## In7P5As2 (#5), C2-ordered, unlike-pair fraction 52%
DFT-PBEsol results
total energy minus that of the C2 configuration in which 48% of pairs are unlike: -0.379 meV per atom

## Ga2Al5As7 (#5), C2-ordered, unlike-pair fraction 43%
DFT-PBEsol results
total energy minus that of the C2 configuration in which 48% of pairs are unlike: -0.195 meV per atom